Computed values

At the DFT (PBEsol) level, In2Ga3AlP6 [P3m1, trigonal] shows an effective mass of electrons of 0.10 mₑ. At the DFT (r2SCAN) level, In2ScAlN4 [I-4] shows an effective mass of electrons of 0.32 mₑ. At the DFT (PBEsol) level, HfZrO3Se [Pmm2, orthorhombic] shows an effective mass of electrons of 0.46 mₑ. At the DFT (PBE) level, In2YAlN4 [Cm, monoclinic] shows an effective mass of electrons of 0.14 mₑ. At the DFT (r2SCAN) level, SrMgS2 [P4/mmm, tetragonal] shows an effective mass of electrons of 0.23 mₑ. According to DFT (r2SCAN), ZrSi5N8 [I-4, tetragonal] has an effective mass of electrons of 0.43 mₑ. At the DFT (PBEsol) level, Y2Zr2O5Se2 [I4/mmm, tetragonal] (4 GPa) shows an effective mass of electrons of 0.62 mₑ. At the DFT (PBEsol) level, LuYAl2O6 [P4/mmm, tetragonal] (constrained to the LaYAl2O6 lattice) shows an effective mass of electrons of 0.46 mₑ. According to DFT (PBEsol), ordered Ga0.8Al0.2P0.6As0.4 [Cm, monoclinic] (remark: doubtful) has an effective mass of electrons of 0.26 mₑ. According to DFT (PBE), ordered Zr0.25Ti0.75O2 [Immm, orthorhombic] ((001) in-plane biaxial strain of -1%) has an effective mass of electrons of 0.96 mₑ. According to DFT (r2SCAN), CdS [P63mc] has an effective mass of electrons of 0.15 mₑ. Measurements on CdS (phase not stated) find an electron mass of 0.2 m_e (isotropic). According to DFT (LDA), Si2C3 [I-4m2, tetragonal] (ε_[001] = +1.2%, uniaxial) has an effective mass of electrons of 0.37 mₑ. According to r2SCAN+D3(BJ), MgZnNBr [R3m, rhombohedral] (1 GPa) has an effective mass of electrons of 0.19 mₑ. According to LAK, Al3PAsSb [P3m1] has an effective mass of electrons of 0.37 mₑ. According to DFT (PBE), ordered Cd0.5Zn0.5Sn0.5Ge0.5O3 [R3, rhombohedral] has an effective mass of electrons of 0.18 mₑ. At the DFT (PBE) level, GaVO4 [P-421m, tetragonal] shows an effective mass of electrons of 1.04 mₑ. According to revPBE, PbCdS2 [R3m] has an effective mass of electrons of 0.74 mₑ. According to DFT (LDA), Sn4NF4Cl [Cm, monoclinic] has an effective mass of electrons of 0.29 mₑ. According to DFT (r2SCAN), ZrSn2SiO8 [Cmm2, orthorhombic] has an effective mass of electrons of 0.36 mₑ. According to DFT (LDA), MgZnO2 [P4/mmm] (+2% uniaxial strain along [100]) has an effective mass of electrons of 0.25 mₑ. At the DFT (PBEsol) level, K2BiNbO6 [Fm-3m] shows an effective mass of electrons of 0.26 mₑ. According to PBE+D3(BJ), V2O5 [P-1] (+3% biaxial strain in the (100) plane) (remark: doubtful) has an effective mass of electrons of 2.78 mₑ. According to vdW-DF, MgZn2O3 [Imm2, orthorhombic] has an effective mass of electrons of 0.25 mₑ. According to DFT (PBE), BaAl2HfO6 [P4/mmm, tetragonal] has an effective mass of electrons of 0.56 mₑ. According to PBE+U, ordered Mg0.25Zn0.75O [Pmm2, orthorhombic] (ε_[100] = -0.8%, uniaxial) has an effective mass of electrons of 0.26 mₑ. According to DFT (PBE), BaAg2SnS4 [I222, orthorhombic] (+4.5% shear, axes [100] and [010]) has an effective mass of electrons of 0.33 mₑ. According to DFT (PBEsol), Mg2Cd2CaZnSe6 [Cm] has an effective mass of electrons of 0.15 mₑ. At the DFT (LDA) level, SnSi11 [Cm, monoclinic] (ε_[001] = -1.5%, uniaxial) (remark: doubtful) shows an effective mass of electrons of 0.26 mₑ. According to rSCAN, YSc2InN4 [Pmm2, orthorhombic] has an effective mass of electrons of 0.31 mₑ. According to DFT (PBEsol), monoclinic ZrO2 [P21/c] (-4.5% biaxial strain in the (001) plane) has an effective mass of electrons of 2.20 mₑ. According to DFT (LDA), alpha-PbO [P4/nmm] has an effective mass of electrons of 0.29 mₑ. According to DFT (PBEsol), MgV2O6 [C2/m, monoclinic] (ε_[100] = -0.8%, uniaxial) (remark: doubtful) has an effective mass of electrons of 2.78 mₑ.